Calculated properties

## Zn2CdMg3O6 in P3m1
MACE-MPA-0 (machine-learned potential) results
remark: doubtful: the cell and its end members may not have kept one structure
energy of mixing from Mg2ZnO3 and Cd2ZnO3 in the P-3m1 structure: 13.78 meV/atom